Compound & Space group & Case & Theory & Remark & Result \\
\hline
pseudomorphic Al$_{0.25}$Ga$_{0.75}$N/GaN(0001) & - & Al atom (bonded to 3 N at 1.88 to 1.89 Å; 1.9 Å from the defect's centre; 1.0 Å into the Al0.25Ga0.75N from the interface at the N face (000-1) of GaN) at an N vacancy (charge 0; spin moment 1 μB; 0.9 Å into the GaN from the interface at the N face (000-1) of GaN) in a stack & PBEsol ΔSCF on HSE06 geometries & atoms' shifts narrowly missed their lab check; one small model of the interface; the alloy is an ordered stand-in; includes a move of the unpaired electrons, which photoemission may not show; the frozen core made Al's shifts 12% off in test molecules & final-state (screening) part of the Al 2p shift (relative to the mean line inside the Al0.25Ga0.75N without the defect) -0.63 eV \\
MoP & P$\bar{6}$m2 & WC prototype, [2$\bar{1}$$\bar{1}$0] tensile loading, all other stresses zero & DFT-r2SCAN & - & transverse strain (along [0001], at 1% tensile strain) -0.2 %; transverse strain (along [0001], at 2.5% tensile strain) -0.6 %; transverse strain (along [0001], at 5% tensile strain) -1.1 %; transverse strain (along [0001], at 7.5% tensile strain) -1.7 %; transverse strain (along [0001], at 10% tensile strain) -2.2 %; transverse strain (along [0001], at 12.5% tensile strain) -2.8 % \\